Relaxed structures from a DFT study of B on Si's site at the Si core of the 90° Shockley partial in SiC (F-43m)

They can include metastable forms and reference structures, such as a clean host or a free molecule. Learned potentials proposed many of the starting structures, and made any amorphous part.

The defect in the dipole's cell (BC288Si287, charge -1), relaxed in r2SCAN:
576
Lattice="15.0888 -15.1411 0.0158 16.9147 15.1411 -0.0209 0 0 12.3218" pbc="T T T"
Si 17.473 -12.286 0.011
C 12.056 -10.413 0.01
Si 13.84 -9.778 0.01
C 8.443 -7.879 0.017
C 13.824 -7.882 0.007
Si 15.611 -7.255 0.006
C 15.646 -5.363 0.005
C 20.929 -5.388 0.006
Si 22.701 -4.794 0.022
Si 6.601 -4.688 0.011
Si 17.434 -4.736 0.003
C 22.754 -2.905 0.024
C 27.845 -2.92 0.007
C 6.527 -2.802 0.007
C 17.539 -2.845 0
Si 2.877 -2.191 0.011
Si 14.031 -2.195 0.002
C 2.617 -0.307 0.033
C 14.292 -0.313 0.003
Si 0.817 0.323 0.005
Si 6.081 0.413 0.019
C 16.275 2.212 -0.003
C 27.27 2.158 0.006
Si 18.076 2.842 -0.006
Si 29.047 2.83 -0.006
Si 12.813 2.9 -0.002
C 18.152 4.733 0
C 23.549 4.683 0.028
C 12.866 4.766 0.005
Si 25.352 5.334 0.005
Si 14.624 5.377 0.002
Si 19.948 5.356 0.005
C 9.331 7.221 -0.003
C 14.636 7.255 0.005
C 19.966 7.254 0.002
Si 11.093 7.837 0.019
Si 16.398 7.888 0
Si 21.756 7.891 0.007
C 11.079 9.707 0.047
C 16.364 9.775 -0.004
C 21.731 9.791 -0.004
Si 12.824 10.349 0.005
Si 18.128 10.411 -0.007
C 18.031 12.299 -0.015
Si 14.471 12.906 -0.017
Si 10.902 0.512 0.138
Si 23.544 2.757 0.065
Si 24.523 -2.328 0.17
C 25.057 -0.502 0.606
Si 8.787 0.558 1.145
C 26.591 -0.495 1.316
C 9.411 -2.73 1.449
C 8.385 2.368 1.363
C 13.056 -12.935 1.547
Si 14.822 -12.295 1.549
C 14.741 -10.405 1.549
C 20.033 -10.368 1.53
Si 16.512 -9.773 1.546
C 11.131 -7.884 1.547
C 16.492 -7.885 1.545
C 21.78 -7.902 1.531
Si 12.932 -7.252 1.548
Si 18.266 -7.254 1.543
Si 23.544 -7.307 1.546
C 12.967 -5.351 1.547
C 18.293 -5.37 1.543
C 7.55 -5.295 1.548
Si 20.069 -4.76 1.544
Si 9.368 -4.654 1.509
Si 14.773 -4.728 1.546
C 20.15 -2.872 1.539
C 14.879 -2.836 1.547
Si 16.696 -2.204 1.539
Si 11.335 -2.145 1.526
C 22.172 -0.384 1.489
C 16.935 -0.318 1.526
Si 18.759 0.31 1.498
Si 30.177 0.312 1.511
C 3.283 2.231 1.525
C 13.643 2.221 1.539
C 18.959 2.199 1.528
Si 15.418 2.849 1.54
Si 20.793 2.804 1.533
Si 5.028 2.902 1.486
Si 10.152 2.946 1.499
C 15.493 4.737 1.542
C 20.846 4.71 1.543
C 26.244 4.668 1.539
C 10.217 4.795 1.536
Si 6.715 5.363 1.478
Si 11.978 5.376 1.541
Si 17.272 5.368 1.54
C 17.29 7.259 1.541
C 22.667 7.254 1.549
Si 13.743 7.87 1.546
Si 19.07 7.893 1.54
C 13.713 9.748 1.548
C 19.042 9.788 1.536
Si 15.462 10.394 1.536
Si 20.822 10.436 1.535
C 15.371 12.28 1.524
Si 17.111 12.931 1.523
C 16.889 14.822 1.518
Si 11.133 -9.802 1.552
Si 7.545 -7.226 1.559
C 23.542 -5.453 1.558
Si 25.29 -4.845 1.624
C 3.827 -2.809 1.555
Si 21.925 -2.277 1.553
Si 26.965 -2.332 1.555
Si 5.614 -2.131 1.563
C 11.75 -0.297 1.586
C 5.344 -0.247 1.607
Si 3.493 0.348 1.56
Si 13.492 0.33 1.557
Si 26.271 2.728 1.552
Si 22.654 5.331 1.567
C 11.987 7.241 1.556
C 25.264 -2.999 1.714
C 24.384 2.107 1.656
Si 23.92 0.23 1.869
C 9.08 -0.26 2.878
Si 8.599 -2.087 3.014
C 29.28 -0.336 3.011
Si 21.34 0.266 3.018
Si 27.404 0.264 2.964
C 10.994 2.24 3.046
Si 7.581 2.944 2.966
C 7.578 4.8 3.04
C 15.724 -12.925 3.086
Si 17.482 -12.287 3.084
C 12.052 -10.421 3.089
C 17.399 -10.403 3.085
Si 13.838 -9.782 3.087
Si 19.159 -9.766 3.075
C 8.442 -7.882 3.096
C 13.825 -7.886 3.086
C 19.134 -7.891 3.081
Si 15.611 -7.257 3.085
Si 20.902 -7.289 3.073
Si 10.237 -7.227 3.084
C 15.647 -5.366 3.084
C 20.906 -5.425 3.082
C 10.257 -5.3 3.071
Si 22.67 -4.853 3.09
Si 12.081 -4.7 3.087
Si 17.433 -4.737 3.082
Si 6.653 -4.629 3.092
C 22.677 -3.024 3.089
C 27.849 -2.904 3.102
C 12.164 -2.803 3.095
C 17.535 -2.848 3.08
C 6.645 -2.664 3.09
Si 2.87 -2.194 3.087
Si 14.022 -2.188 3.089
Si 19.326 -2.227 3.077
C 2.628 -0.304 3.085
C 14.293 -0.306 3.11
C 19.546 -0.337 3.056
Si 0.829 0.324 3.069
Si 16.099 0.324 3.085
Si 10.85 0.354 3.083
C 16.281 2.212 3.077
C 21.657 2.156 3.096
C 27.245 2.164 3.065
C 5.822 2.355 3.067
Si 18.082 2.84 3.073
Si 29.037 2.82 3.061
Si 12.771 2.854 3.068
C 12.842 4.735 3.081
C 18.158 4.735 3.078
C 23.546 4.682 3.129
Si 25.353 5.331 3.087
Si 9.338 5.393 3.068
Si 14.612 5.361 3.081
Si 19.955 5.359 3.082
C 9.338 7.25 3.082
C 14.627 7.244 3.084
C 19.977 7.265 3.08
Si 11.104 7.842 3.1
Si 16.394 7.882 3.08
Si 21.771 7.909 3.085
C 11.091 9.697 3.129
C 16.36 9.77 3.077
C 21.763 9.831 3.075
Si 12.826 10.356 3.094
Si 18.125 10.408 3.073
C 18.027 12.297 3.064
Si 14.466 12.916 3.056
Si 6.014 0.508 3.213
Si 23.533 2.758 3.185
Si 24.357 -2.352 3.266
C 23.845 -0.515 3.731
Si 8.103 0.519 4.247
C 22.305 -0.504 4.404
C 26.735 -0.381 4.548
C 8.431 2.325 4.535
C 13.043 -12.938 4.622
Si 14.817 -12.3 4.626
C 14.737 -10.409 4.628
C 20.031 -10.363 4.63
Si 11.152 -9.779 4.63
Si 16.51 -9.777 4.626
C 11.141 -7.871 4.624
C 16.491 -7.888 4.625
C 21.779 -7.884 4.62
Si 18.263 -7.258 4.621
Si 23.547 -7.289 4.636
Si 7.544 -7.227 4.637
Si 12.937 -7.246 4.625
C 18.289 -5.377 4.623
C 23.545 -5.431 4.644
C 7.549 -5.297 4.633
C 12.972 -5.35 4.622
Si 20.064 -4.774 4.621
Si 9.364 -4.654 4.622
Si 14.776 -4.728 4.624
C 20.137 -2.897 4.62
C 3.808 -2.83 4.623
C 14.885 -2.839 4.623
C 9.4 -2.726 4.616
Si 21.908 -2.333 4.611
Si 26.96 -2.274 4.632
Si 16.698 -2.205 4.621
Si 5.577 -2.139 4.628
Si 11.292 -2.147 4.649
C 16.937 -0.319 4.62
Si 3.422 0.337 4.646
Si 13.426 0.342 4.645
Si 18.74 0.313 4.602
Si 30.157 0.31 4.571
C 3.257 2.23 4.622
C 13.625 2.223 4.616
C 18.946 2.204 4.617
Si 15.413 2.846 4.615
Si 20.773 2.819 4.621
Si 26.341 2.808 4.638
Si 4.986 2.91 4.615
Si 10.184 2.9 4.591
C 15.49 4.735 4.62
C 20.839 4.72 4.627
C 26.28 4.713 4.622
C 10.213 4.767 4.607
Si 22.647 5.343 4.649
Si 6.703 5.393 4.587
Si 11.978 5.368 4.624
Si 17.271 5.364 4.619
C 11.986 7.235 4.638
C 17.288 7.255 4.62
C 22.664 7.261 4.63
Si 13.745 7.865 4.626
Si 19.069 7.887 4.62
C 13.717 9.741 4.628
C 19.037 9.781 4.614
Si 15.462 10.396 4.616
Si 20.816 10.425 4.614
C 15.371 12.287 4.602
Si 17.112 12.933 4.602
C 16.892 14.825 4.584
Si 25.301 -4.83 4.683
C 25.279 -2.976 4.74
C 5.163 -0.281 4.683
C 11.568 -0.264 4.69
C 24.558 2.142 4.741
Si 24.989 0.257 4.953
C 7.826 -0.278 5.962
Si 21.512 0.257 6.048
Si 8.319 -2.127 6.094
C 19.634 -0.34 6.102
C 29.363 -0.339 6.127
Si 27.569 0.263 6.082
C 21.689 2.157 6.138
C 5.873 2.258 6.144
Si 7.588 2.933 6.101
C 7.578 4.79 6.128
Si 9.342 5.383 6.147
C 18.031 12.299 6.146
Si 14.472 12.908 6.144
C 15.712 -12.926 6.171
Si 17.465 -12.285 6.173
C 12.056 -10.413 6.171
C 17.397 -10.398 6.168
Si 13.841 -9.778 6.171
Si 19.153 -9.745 6.163
C 8.443 -7.878 6.178
C 13.825 -7.882 6.167
C 19.138 -7.87 6.163
Si 15.612 -7.255 6.167
Si 20.91 -7.261 6.161
Si 10.241 -7.234 6.165
C 15.646 -5.363 6.166
C 20.929 -5.385 6.166
C 10.271 -5.322 6.151
Si 22.701 -4.791 6.183
Si 6.601 -4.688 6.172
Si 12.09 -4.71 6.162
Si 17.435 -4.736 6.164
C 22.754 -2.903 6.184
C 27.847 -2.917 6.168
C 6.525 -2.8 6.167
C 12.193 -2.819 6.161
C 17.539 -2.846 6.161
Si 2.877 -2.192 6.173
Si 14.031 -2.194 6.163
Si 19.338 -2.225 6.153
C 2.617 -0.307 6.194
C 14.289 -0.311 6.163
Si 0.815 0.323 6.166
Si 16.087 0.323 6.151
Si 6.051 0.365 6.179
C 16.271 2.212 6.158
C 27.271 2.159 6.166
C 11.063 2.349 6.153
Si 18.074 2.842 6.155
Si 23.544 2.757 6.226
Si 29.049 2.831 6.155
Si 12.814 2.898 6.16
C 18.151 4.733 6.161
C 23.549 4.684 6.189
C 12.864 4.765 6.165
Si 25.352 5.334 6.166
Si 14.625 5.377 6.163
Si 19.948 5.355 6.165
C 9.34 7.24 6.157
C 14.635 7.255 6.166
C 19.966 7.254 6.163
Si 11.102 7.848 6.18
Si 16.399 7.888 6.161
Si 21.756 7.891 6.168
C 11.082 9.714 6.208
C 16.364 9.775 6.157
C 21.731 9.792 6.157
Si 12.827 10.353 6.166
Si 18.128 10.411 6.154
Si 24.524 -2.326 6.331
Si 10.905 0.504 6.299
C 25.057 -0.501 6.767
Si 8.807 0.513 7.337
C 26.592 -0.494 7.477
C 9.408 -2.722 7.614
C 22.172 -0.384 7.65
C 8.441 2.322 7.639
C 13.057 -12.934 7.709
Si 14.823 -12.295 7.714
C 14.741 -10.406 7.71
C 20.032 -10.366 7.691
Si 11.134 -9.801 7.713
Si 16.512 -9.773 7.71
C 11.131 -7.884 7.708
C 16.494 -7.885 7.707
C 21.777 -7.885 7.699
Si 12.932 -7.251 7.708
Si 18.266 -7.254 7.706
Si 23.547 -7.299 7.712
Si 7.545 -7.225 7.72
C 18.294 -5.371 7.704
C 23.543 -5.448 7.72
C 7.55 -5.293 7.709
C 12.967 -5.35 7.708
Si 20.07 -4.761 7.708
Si 9.367 -4.651 7.671
Si 14.773 -4.728 7.706
C 20.151 -2.873 7.701
C 3.826 -2.811 7.717
C 14.879 -2.835 7.708
Si 21.925 -2.277 7.715
Si 26.966 -2.331 7.716
Si 16.696 -2.204 7.699
Si 5.612 -2.137 7.732
Si 11.335 -2.144 7.689
C 16.934 -0.318 7.686
Si 3.487 0.346 7.727
Si 13.493 0.331 7.72
Si 18.759 0.309 7.659
Si 30.177 0.312 7.673
C 3.264 2.23 7.695
C 13.637 2.222 7.704
C 18.958 2.199 7.688
Si 26.271 2.728 7.713
Si 15.416 2.85 7.702
Si 20.793 2.804 7.694
Si 4.99 2.905 7.682
Si 10.19 2.946 7.691
C 15.493 4.737 7.703
C 20.846 4.71 7.704
C 26.245 4.668 7.7
C 10.218 4.796 7.699
Si 22.654 5.331 7.728
Si 6.701 5.395 7.674
Si 11.984 5.378 7.706
Si 17.271 5.368 7.702
C 11.988 7.243 7.717
C 17.29 7.259 7.702
C 22.667 7.255 7.71
Si 13.745 7.871 7.708
Si 19.07 7.892 7.701
C 13.714 9.749 7.71
C 19.041 9.788 7.697
Si 15.463 10.395 7.698
Si 20.822 10.435 7.697
C 15.372 12.281 7.685
Si 17.111 12.932 7.685
C 16.89 14.823 7.681
Si 25.292 -4.841 7.786
C 5.339 -0.253 7.777
C 11.751 -0.295 7.752
C 24.384 2.108 7.817
C 25.264 -2.996 7.876
Si 23.92 0.231 8.03
C 9.081 -0.261 9.069
Si 27.404 0.264 9.125
C 12.052 -10.421 9.25
C 17.399 -10.403 9.249
Si 13.838 -9.782 9.249
Si 19.159 -9.766 9.248
C 13.825 -7.886 9.247
C 19.134 -7.891 9.244
Si 15.611 -7.257 9.246
Si 20.902 -7.289 9.248
Si 10.237 -7.226 9.245
C 15.647 -5.366 9.245
C 20.906 -5.425 9.248
C 10.257 -5.299 9.232
Si 12.081 -4.7 9.248
Si 17.433 -4.737 9.244
C 17.535 -2.848 9.241
Si 19.326 -2.227 9.238
Si 8.599 -2.086 9.19
C 19.546 -0.337 9.217
C 29.28 -0.336 9.173
Si 0.83 0.325 9.234
Si 16.1 0.324 9.246
Si 21.34 0.266 9.179
C 10.994 2.241 9.232
C 16.282 2.212 9.238
C 27.245 2.164 9.226
C 5.822 2.357 9.23
Si 18.083 2.84 9.234
Si 29.037 2.82 9.222
Si 7.582 2.947 9.223
Si 12.771 2.854 9.243
C 12.843 4.735 9.245
C 18.158 4.735 9.239
C 7.58 4.802 9.204
Si 25.353 5.331 9.248
Si 9.339 5.394 9.239
Si 14.612 5.361 9.243
Si 19.955 5.359 9.243
C 14.628 7.244 9.246
C 9.338 7.251 9.243
C 19.977 7.265 9.241
Si 16.394 7.882 9.242
Si 21.771 7.909 9.246
C 16.36 9.77 9.238
C 21.763 9.832 9.237
Si 18.125 10.408 9.235
C 18.027 12.297 9.226
Si 14.466 12.916 9.217
C 15.725 -12.925 9.254
Si 17.483 -12.287 9.262
C 8.442 -7.881 9.257
Si 22.671 -4.853 9.254
Si 6.653 -4.628 9.256
C 22.677 -3.024 9.251
C 27.849 -2.904 9.263
C 12.165 -2.803 9.257
C 6.646 -2.664 9.256
Si 2.87 -2.193 9.252
Si 14.023 -2.188 9.251
C 2.628 -0.304 9.252
C 14.294 -0.306 9.272
Si 10.854 0.354 9.257
C 21.657 2.156 9.257
Si 23.533 2.758 9.346
C 23.546 4.682 9.289
Si 11.104 7.843 9.264
C 11.091 9.698 9.29
Si 12.826 10.356 9.256
Si 24.357 -2.352 9.428
Si 6.022 0.512 9.384
C 23.845 -0.515 9.892
Si 8.107 0.555 10.443
C 22.304 -0.504 10.565
C 26.734 -0.382 10.709
Si 30.157 0.309 10.732
C 16.891 14.825 10.746
C 13.042 -12.938 10.784
Si 14.816 -12.301 10.79
C 14.737 -10.409 10.79
C 20.032 -10.364 10.792
Si 11.151 -9.779 10.791
Si 16.51 -9.776 10.789
C 11.141 -7.871 10.784
C 16.49 -7.888 10.787
C 21.782 -7.9 10.789
Si 18.263 -7.259 10.784
Si 23.545 -7.297 10.802
Si 7.544 -7.227 10.798
Si 12.937 -7.246 10.786
C 12.972 -5.35 10.783
C 18.288 -5.377 10.785
C 23.545 -5.436 10.806
C 7.55 -5.298 10.794
Si 20.063 -4.773 10.784
Si 25.299 -4.833 10.845
Si 9.365 -4.656 10.784
Si 14.776 -4.729 10.784
C 20.136 -2.896 10.782
C 3.81 -2.827 10.786
C 14.885 -2.84 10.784
C 9.403 -2.732 10.781
Si 21.907 -2.333 10.772
Si 26.96 -2.275 10.793
Si 16.698 -2.205 10.781
Si 5.58 -2.129 10.797
Si 11.293 -2.148 10.812
C 16.938 -0.319 10.781
Si 3.431 0.341 10.812
Si 13.429 0.342 10.809
Si 18.74 0.313 10.763
C 3.277 2.232 10.792
C 13.632 2.222 10.781
C 18.947 2.204 10.777
C 8.382 2.365 10.81
Si 15.416 2.846 10.777
Si 20.773 2.819 10.782
Si 26.341 2.808 10.799
Si 5.026 2.909 10.811
Si 10.143 2.899 10.78
C 15.491 4.735 10.782
C 20.839 4.72 10.788
C 26.28 4.713 10.783
C 10.213 4.766 10.77
Si 22.647 5.343 10.81
Si 6.717 5.36 10.784
Si 11.973 5.365 10.788
Si 17.271 5.365 10.78
C 11.985 7.233 10.799
C 17.289 7.256 10.781
C 22.664 7.261 10.791
Si 13.743 7.864 10.788
Si 19.069 7.888 10.781
C 13.716 9.74 10.789
C 19.038 9.782 10.775
Si 15.461 10.396 10.777
Si 20.817 10.428 10.775
C 15.37 12.286 10.763
Si 17.112 12.933 10.764
C 25.278 -2.978 10.901
C 5.171 -0.271 10.855
C 11.574 -0.266 10.856
C 24.558 2.141 10.902
Si 24.989 0.257 11.115
C 7.831 -0.292 12.121
Si 21.512 0.257 12.209
Si 27.569 0.262 12.243
C 15.716 -12.926 12.332
C 17.398 -10.397 12.329
Si 19.157 -9.748 12.324
C 19.138 -7.871 12.324
Si 20.912 -7.268 12.322
Si 10.242 -7.236 12.326
C 10.272 -5.325 12.312
Si 12.09 -4.711 12.323
C 12.194 -2.821 12.322
Si 19.337 -2.224 12.314
Si 8.32 -2.126 12.255
C 19.633 -0.34 12.263
C 29.362 -0.34 12.288
Si 16.089 0.323 12.313
C 21.689 2.157 12.299
C 5.997 2.308 12.304
C 11.069 2.352 12.312
B 7.579 2.945 12.27
C 7.578 4.668 12.288
Si 9.308 5.346 12.307
